DFT results

crystal & space group & system & method & remark & result \\
\hline
gas-phase dissociative electron attachment e⁻ + MgCpCl → MgCp + Cl⁻ & - & - & r2SCAN-D4//ωB97X-D3(BJ) & not checked against measurements & thermochemical onset at 0 K 1.27 eV \\
vacancy-compensated Lu-doped Pca2₁ ZrO$_2$, Lu on 6.25% of cation sites and vacancies on 1.56% of O sites & - & clamped to the polar phase's (001) plane at 0% biaxial strain, in its own lowest orientation, one quasi-random Zr30Lu2O63 cell & r2SCAN+rVV10 & - & Bader charge of Lu (average) 2.21 e; Bader charge of Zr (average) 2.69 e; Bader charge of O (average) -1.35 e \\
ordered Ga$_{0.25}$Al$_{0.75}$P & P$\bar{4}$3m, #215 & Ir replacing Al, an ordered alloy, with the pure elements as reservoirs & HSE06 & a hybrid suits this metal reservoir poorly; not checked against measurements & charge-state -2 formation energy (E$_F$ at the VB maximum) 6.32 eV \\
the aqueous equilibrium [Au(C2H8N2)(H2O)2]³⁺ + C2H8N2 ⇌ [Au(C2H8N2)2]³⁺ + 2 H2O & - & ligand, in any protonation state: ethylenediamine & PBE0-D3(BJ)/SMD//B3LYP-D4 with no outer waters & the same calculation in ωB97M-V/SMD missed its lab check; the method's mean absolute error on like measurements is 10.0 log units & log K for binding at 25 °C 39.8 \\
a-InZnO (In:Zn = 1:5) & - & O atom (neighbours In at 2.01 Å (which has 4 O), Zn at 2.01 Å (4 O), Zn at 2.12 Å (4 O), Zn at 2.27 Å (4 O); 2.29 Å from the defect) at an O vacancy (charge 0; the missing O was bonded to 1 In and 3 Zn; nearest metals Zn at 1.7 Å, Zn at 1.9 Å, Zn at 2.0 Å, In at 2.6 Å and Zn at 3.1 Å) & r2SCAN ΔSCF & not checked against measurements; a learned potential made the glass; it may ionize in a larger cell & E$_B$(O 1s) − ⟨E$_B$(O 1s, defect-free film)⟩ -0.33 eV \\
inward diffusion of N at the Si-terminated PtSi(011) surface & - & axes b < a < c, 1.3 N atoms/nm², from its most stable site up to 2.37 Å deep to that 2.37 to 4.73 Å deep & r2SCAN+rVV10 + harmonic transition-state theory on rescaled rev-vdW-DF2 geometries and vibrations & not checked against measurements; a whole plane shifted sideways, so it may depend on the slab's size & rate constant at 200 °C expressed as log₁₀(k/s⁻¹) -2.4; rate constant at 300 °C expressed as log₁₀(k/s⁻¹) 0.3; rate constant at 400 °C expressed as log₁₀(k/s⁻¹) 2.3 \\
Mo(110)-(2×1)-O with O in threefold hollows at half-monolayer coverage & - & band of the symmetric Si-C stretch of CH3 bonded to Si (one mode per cell) at the reacting site after the step SiMe3(NMe2) → SiMe3* + NMe2*, 1.1 nm² cell & PBEsol & such values missed their lab check in r2SCAN+rVV10; the product may have lower forms & wave number (harmonic) 615 1/cm \\
unpassivated clean GaAs(110) surface & - & reaction PH3(g) → PH2* + H* (dissociative adsorption; PH2 goes to the Ga atom and H to the Bi atom) at two bonded surface atoms (bare Ga and bare Bi), 1.35 nm² cell & rev-vdW-DF2//r2SCAN+rVV10 & not checked against measurements & E$_{ads}$ before reaction (negative = bound) -0.63 eV; E$_{rxn}$ (product vs. separated reactants) 0.19 eV \\
rutile GeO2 & P42/mnm & Co on Ge's site, charge -1, atom: O with 2 Ge at 1.85 to 1.86 Å and 1 Co at 1.89 Å, 1.9 Å from the defect & r2SCAN ΔSCF & such values missed their lab check & ΔBE(O 1s) vs. defect-free bulk -0.82 eV; initial-state contribution to the O 1s core-level shift relative to the perfect crystal -0.67 eV; core-hole screening component of the oxygen 1s XPS chemical shift vs. the defect-free crystal -0.15 eV \\
clean Rh(111) & - & band of the C-H stretch of CH3 bonded to N (the lower in wavenumber of 2 such; 2 modes per cell) at the reacting site before the step NMe2* + H* → HNMe2 (earlier: HNMe2 dissociates at a bond to H), 1.0 nm² cell & rev-vdW-DF2 & - & average bond length for the stretching mode 1.115 Å \\
GaAs & - & Cl interstitial, charge +1, no free-carrier scattering & HSE06 (partly with r2SCAN force constants) + T-matrix and Boltzmann transport & the same calculation in r2SCAN missed its lab check on dopants that give free carriers; the defect's scattering is probably a little low; from a small supercell, whose images affect the defect strongly; rough, as an atom is too loosely held to be harmonic & lattice thermal conductivity κ$_L$ (300 K, 1e17 defects/cm³) 46.1 W/(m K); κ$_L$ at 300 K with 1 × 10¹⁸ defects/cm³ 45.3 W/(m K); phononic thermal conductivity at 300 K with 1 × 10¹⁹ defects per cubic centimetre 40.2 W/(m K); lattice thermal conductivity (LTC) with 1 × 10^20 defects/cm^3 at T = 300 K 24.5 W/(m K); κ$_{lat}$(300 K) at a defect concentration of 1×10²¹ cm⁻³ 10.3 W/(m K) \\
Al$_2$O$_3$-covered Al$_{0.25}$Ga$_{0.75}$N(0001) & - & added F atom (bonded to 1 Al at 1.79 Å and 1 Ga at 1.92 Å with an angle of 164°; 0.6 Å into the Al0.25Ga0.75N from the interface at the Ga face (0001) of Al0.25Ga0.75N) at an N vacancy with added F (charge 0; 0.6 Å into the Al0.25Ga0.75N from the interface at the Ga face (0001) of Al0.25Ga0.75N) in a stack & HSE06 & one small model of the interface; the glass has partly ordered & IAO-derived net atomic charge q(F) in the ground state -0.47 e \\